Computed values

* bare Cu(111), HfI4 adsorbed on a full inhibitor layer of pyridine (bound by pyridine → C5H4N* + ½ H2; 4.7 per nm²), less one molecule per cell,, 1.48 nm² cell: transition-state theory on rev-vdW-DF2//r2SCAN+rVV10 (remark: not checked against measurements; the inhibitors move aside, over an unknown barrier; with estimated vibrations) kB T² d ln k_des/dT for molecular desorption at 250 °C 1.07 eV, log10 of the rate constant for non-dissociative desorption in s⁻¹ at 150 °C 5.5, log10 of the rate constant for non-dissociative desorption in s⁻¹ at 250 °C 7.9, log10 of the rate constant for non-dissociative desorption in s⁻¹ at 350 °C 9.5